Calculated properties

- Rb2PdMoS4 [Fddd]: r2SCAN+rVV10 electron m* (∥ b) 1.7 m_0, electron effective mass along a 3.6 m_0, effective mass of electrons along the crystallographic c axis 5.2 m_0
- Ra₂PuO₂(PO₄)₂ [C2/m]: r²SCAN electron m* (∥ b) 2.6 m_0
- Rb₂TiSeS₂ [P1̄]: r2SCAN+rVV10 electron effective mass at 4° from the a axis 7.2 m_0, electron effective mass m_e* at 12° to [011̄] 45 m_0
- Tl₂SbF₅ [Cmcm]: r2SCAN+rVV10 electron effective mass along a 0.32 m_0, effective mass of electrons along the crystallographic c axis 0.58 m_0, electron m* (∥ b) 1.4 m_0
- Mg2InNbO6 [R3]: r²SCAN effective mass of conduction electrons within the a–b plane 1.5 m_0, effective mass of electrons along the crystallographic c axis 1.5 m_0
- K₂Cu₂MgCl₆ [C2/m]: r2SCAN+rVV10 electron m* (∥ b) 0.41 m_0, conduction-band effective mass at 18° from the normal to the (001) plane 0.60 m_0, electron effective mass at 18° from the a axis 0.64 m_0
- Cs2GaBr5 [I4mm]: r2SCAN+rVV10 effective mass of conduction electrons within the a–b plane 0.48 m_0, effective mass of electrons along the crystallographic c axis 0.75 m_0
- Ca(N3)2·2H2O [P21/c]: r2SCAN+rVV10 electron effective mass at 4° from the a axis 3.7 m_0, conduction-band effective mass at 4° from the normal to the (001) plane 8.2 m_0, electron m* (∥ b) 10 m_0
- Mn3Fe2Sb(PO4)6 [P1]: r2SCAN+U m_e* at 11° from b 0.96 m_0, electron effective mass at 10° from the a axis 1.0 m_0
- NaCuPS4 [I4/mcm]: r²SCAN effective mass of conduction electrons within the a–b plane 1.7 m_0, effective mass of electrons along the crystallographic c axis 0.77 m_0
- Cs₂K₂Au₂O [C2/m]: r²SCAN conduction-band effective mass at 20° from the c axis 0.37 m_0, electron effective mass m_e* at 20° to [101] 0.47 m_0, electron m* (∥ b) 0.64 m_0
- AlGeS [R3̄m]: r2SCAN+rVV10 effective mass of conduction electrons within the a–b plane 0.48 m_0, effective mass of electrons along the crystallographic c axis 0.82 m_0
- ZnAlAsSe [R3m]: r²SCAN effective mass of conduction electrons within the a–b plane 0.16 m_0, effective mass of electrons along the crystallographic c axis 0.14 m_0
- K₅UBr₈ [I4̄]: r2SCAN+U effective mass of electrons along the crystallographic c axis 45 m_0
- BaMnSnSe4 [Fdd2]: r2SCAN+rVV10 electron m* (∥ b) 1.6 m_0, effective mass of electrons along the crystallographic c axis 2.3 m_0, electron effective mass along a 2.3 m_0
- MnPO₄ [C2/c]: r2SCAN+U electron effective mass at 6° from the a axis 1.6 m_0, electron m* (∥ b) 2.3 m_0, conduction-band effective mass at 6° from the normal to the (001) plane 10 m_0
- InAsS₄ [I4̄]: r2SCAN+rVV10 effective mass of conduction electrons within the a–b plane 1.0 m_0, effective mass of electrons along the crystallographic c axis 0.69 m_0
- InGaZrBr₆ [P3̄1c]: r2SCAN+rVV10 effective mass of conduction electrons within the a–b plane 5.0 m_0, effective mass of electrons along the crystallographic c axis 1.6 m_0
- KNaPbF₆ [P3̄1c]: r²SCAN effective mass of conduction electrons within the a–b plane 1.2 m_0, effective mass of electrons along the crystallographic c axis 1.4 m_0
- C₁₅H₁₁NO₂ [P2₁]: r2SCAN+rVV10 electron effective mass along a 2.8 m_0, electron m* (∥ b) 3.6 m_0
- C₈H₁₂FN₇O₃ [P1̄]: r2SCAN+rVV10 electron effective mass m_e* at 7° to [101] 12 m_0, conduction-band effective mass 19° off the ac-plane normal 13 m_0, electron effective mass m_e* at 19° to [101̄] 22 m_0
- Ho₂CF₂ [P3̄m1]: r²SCAN effective mass of conduction electrons within the a–b plane 0.46 m_0, effective mass of electrons along the crystallographic c axis 0.85 m_0
- CdSnBr₄ [C2/m]: r2SCAN+rVV10 electron m* (∥ b) 0.38 m_0, conduction-band effective mass at 11° from the normal to the (001) plane 0.51 m_0, electron effective mass at 11° from the a axis 1.6 m_0
- Sr2Co2O5 [P1]: r2SCAN+U electron effective mass m_e* at 18° to [110] 0.96 m_0, electron effective mass m_e* at 17° to [11̄0] 1.1 m_0, conduction-band effective mass at 2° from the normal to the (001) plane 18 m_0
- HgCd₂O₂Cl₂ [C2/m]: r²SCAN electron effective mass at 6° from the a axis 0.24 m_0, electron m* (∥ b) 0.42 m_0, conduction-band effective mass at 6° from the normal to the (001) plane 0.44 m_0
- C₁₂H₈N₄O [Fdd2]: r2SCAN+rVV10 effective mass of electrons along the crystallographic c axis 13 m_0, electron effective mass along a 16 m_0, electron m* (∥ b) 25 m_0
- Mg3VCl8 [R-3m]: r2SCAN+U+rVV10 effective mass of conduction electrons within the a–b plane 2.3 m_0, effective mass of electrons along the crystallographic c axis 3.3 m_0
- MgZnO2 [R-3m]: r²SCAN effective mass of conduction electrons within the a–b plane 0.69 m_0, effective mass of electrons along the crystallographic c axis 0.30 m_0
- Rb₂NpPuS₄ [P2/m]: r2SCAN+rVV10 electron m* (∥ b) 3.4 m_0, electron effective mass at 6° from the a axis 21 m_0
- Eu₃AuO₆ [P1̄]: r²SCAN electron effective mass m_e* at 6° to [11̄0] 12 m_0
- SrLa2WO7 [P21/c]: r²SCAN effective mass of electrons at an angle of 6° to the normal of the (100) plane 2.8 m_0, electron m* (∥ b) 4.0 m_0, conduction-band effective mass at 6° from the c axis 4.5 m_0
- Hf₂N₂Se [P6₃/mmc]: r²SCAN effective mass of conduction electrons within the a–b plane 0.36 m_0, effective mass of electrons along the crystallographic c axis 0.72 m_0